Calculated properties

| crystal | system | theory | remark | result |
|---|---|---|---|---|
| an O vacancy holding one H in amorphous In2O3 | - | HSE06 | a learned potential made the glass; not checked against measurements; the RPA puts such levels lower in energy; only 7 of 21 sites gave a value; leaves out sites that trap nothing; some of its traps are shallow in r2SCAN, and may ionise in a larger cell | standard deviation of the (+1/-1) charge transition level over sites 0.12 eV; standard deviation among sites of the charge-state transition level (+1/-1), after any energetically downhill hop in either charge state 0.17 eV |
| Si2H6 adsorbed on bare Pt(111) | coverage 0.94 per nm², reacted: split into 2 × SiH (on Pt) and 4 × H (on Pt), 4 Si-H and 1 Si-Si bonds opened | vdW-DF2 | the same calculation in r2SCAN+rVV10 missed its lab check | reactive adsorption energy relative to the gas-phase molecule (negative = exothermic) -3.49 eV |
| zircon-type hafnium silicate | La replacing Si, with the pure elements as reservoirs | HSE06 | a hybrid suits this metal reservoir poorly; not checked against measurements | formation energy for E_F in the middle of the band gap 4.64 eV; most stable charge state with the Fermi level at midgap -1 e; defect formation energy ΔH_D,q (q = +3, E_F = E_V) 2.54 eV; defect formation energy ΔH_D,q (q = +2, E_F = E_V) 3.21 eV; defect formation energy ΔH_D,q (q = +1, E_F = E_V) 3.91 eV; defect formation energy ΔH_D,q (q = 0, E_F = E_V) 6.04 eV |
| gas-phase reaction Hf(NMe2)3(OMe) → HfH(NMe2)3 + HCHO | - | ωB97M-V//PBE0-D3(BJ) | not checked against measurements | enthalpy of reaction at 298 K 248.0 kJ mol⁻¹; free energy change ΔG for the reaction at 298 K, 1 bar 206 kJ mol⁻¹; free energy change ΔG for the reaction at 500 K, 1 bar 175 kJ mol⁻¹; free energy change ΔG for the reaction at 700 K, 1 bar 142 kJ mol⁻¹ |
| gas-phase ion-pair formation e⁻ + AsH2(NHtBu) → AsH2⁻ + NHtBu⁺ (rearranged) + e⁻ | - | PBE0-D3(BJ)//ωB97X-D3(BJ) | not checked against measurements | reaction threshold energy from thermochemistry at 0 K 6.21 eV |
| amorphous In-Ga-Zn oxide (In:Ga:Zn = 3:1:1) | O atom (bonded to 3 In and 1 Zn; to 2 In and 1 Zn without the defect; 1.91 Å from the defect) at an O vacancy holding one H (charge -1; as H on metal; the missing O was bonded to 2 In and 1 Zn; nearest metals In at 1.6 Å, In at 2.1 Å, In at 2.2 Å, Zn at 2.6 Å and Zn at 3.1 Å) | LAK on r²SCAN geometries | such values missed their lab check; a learned potential made the glass; it may ionize in a larger cell; metals trap two of the electrons, and in HSE06 such forms are almost never as stable as charge +1 | nuclear quadrupole coupling constant C_Q of ¹⁷O 3.50 MHz |
| Ru(0001)-p(2×2)-O (θ = 1/4, hcp sites) | Hf atom (bonded to 4 Cl, and to O of the surface) of intact adsorbed HfCl4, coverage 0.99 per nm² | r²SCAN ΔSCF on r²SCAN+rVV10 geometries | not checked against measurements; less sure for a transition metal in a compound | ΔBE(Hf 4f7/2) vs. Hf bonded to 4 Cl in gas-phase HfCl4, after adding the work function Φ of the adsorbate-free surface -2.81 eV; initial-state component of the Hf 4f7/2 XPS chemical shift with respect to Hf coordinated by 4 Cl in gaseous HfCl4, after addition of the adsorbate-free substrate's work function -0.04 eV; relaxation contribution to the Hf 4f7/2 chemical shift relative to Hf bonded to 4 Cl in the free HfCl4 molecule, after addition of the adsorbate-free substrate's work function -2.77 eV |
| Cl-loss channel forming SiFBr⁻ in DEA to gaseous SiFClBr | - | CCSD(T)//ωB97X-D3(BJ) | not checked against measurements | reaction threshold energy from thermochemistry at 0 K 1.80 eV |